First-principles data

rhombohedral LaAg2Zn (space group R-3m) by DFT-r2SCAN => density of states within about 0.4 eV of the Fermi energy 0.650 states/eV per atom
tetragonal WRu2Ni (space group P4/mmm), neutral Ni vacancy defect (v_{Ni}), supercell size: 32 atoms by DFT-HSE06 => density of states within about 0.4 eV of the Fermi energy 0.457 states/eV per atom
MnAl (space group P4/mmm) by DFT-r2SCAN => density of states within about 0.4 eV of the Fermi energy 0.501 states/eV per atom, near-EF spin polarization -45.01 %, maximum site-projected spin moment 2.632 Bohr magnetons; vs measured: MnAl (τ, P4/mmm): ordered moment = 1.94 μB (for Mn)
monoclinic ordered InAs0.4Sb0.6 (space group C2/m), neutral O interstitial (O_{i}), supercell size: 30 atoms by DFT (LDA) => density of states within about 0.4 eV of the Fermi energy 0.452 states/eV per atom